Computed values

BLYP gives tetragonal Sn2LaKO6 (P4/mmm, No. 123) a theoretical min. direct gap of 1.804 eV. r²SCAN predicts that monoclinic Hg2MgSTe2 (Cm, No. 8) (at 1 GPa) has a theoretical electronic band gap of 0.50 eV. SevenNet-l3i5 (machine-learned potential) gives rhombohedral Ga7P5Sb2 (R3m, No. 160) (+0.75% biaxial strain in the (10-10) plane) a cell volume per atom of 23.4 Å3/atom. HSE06 gives Sr2MgSe3 (Immm) a theoretical min. direct gap of 3.018 eV.